{"compound": "chlorine atom bound to the bare rhodium(111) surface", "system": "adsorbate density 1.01 nm^-2", "method": "vdW-DF2", "minimum Cl-Rh distance between adsorbate Cl and surface Rh [Å]": 2.54}